DFT results

rock-salt lithium fluoride (100) grown on cubic ruthenium disulfide (100) by r2SCAN+rVV10 with HSE06 band edges → valence offset (film less substrate) -3.35 eV, conduction offset (film less substrate) 6.75 eV
Fm-3m Pt(100) on C2/m AlNbO4(001) by r2SCAN+rVV10 (remark: this method failed a lab check: work of separation) → work of separation 1.05 J/m²
L12 NbIr₃(110)/cubic MgSe₂(110) stack, coincidence cell 2 by r2SCAN+rVV10 (remark: this method failed a lab check: work of separation) → work of separation 3.16 J/m²
marcasite-type copper diselenide (010)/cubic calcium oxide (100) stack by r2SCAN+rVV10 → shortest distance across 3.03 Å, interface dipole 1.06 eV
hexagonal rhenium(0001)/orthorhombic As₂SO₆(001) stack by r2SCAN+rVV10 → shortest distance across 2.11 Å, interface dipole -0.113 eV
film of iridium(001) on zirconia(210) (polar orthorhombic hafnia structure) by r2SCAN+rVV10 with HSE06 band edges → electron barrier 2.73 eV
tetragonal silver tetrafluoroaurate (100)/orthorhombic tantalum(V) nitride (110) stack by r2SCAN+rVV10 → work of separation 1.04 J/m², shortest distance across 1.96 Å, interface dipole 1.20 eV
P63/mmc Nb2AlC(0001) on P-31m SrSb2O6(11-20) by r2SCAN+rVV10 (remark: this method failed a lab check: work of separation) → work of separation 4.48 J/m²